Computed values

When the gas-phase reaction TaI5 + HBr → TaBrI4 + HI is calculated with transition-state theory with Eckart tunneling on PBE0-D3(BJ)//ωB97X-D3(BJ) (remark: the same calculation in ωB97M-V missed its lab check on rates), the common logarithm of the high-pressure limiting rate coefficient in cm³ molecule⁻¹ s⁻¹ at 100 °C is -13.9, the common logarithm of the high-pressure limiting rate coefficient in cm³ molecule⁻¹ s⁻¹ at 200 °C is -13.8, the common logarithm of the high-pressure limiting rate coefficient in cm³ molecule⁻¹ s⁻¹ at 300 °C is -13.7 and the common logarithm of the high-pressure limiting rate coefficient in cm³ molecule⁻¹ s⁻¹ at 400 °C is -13.6.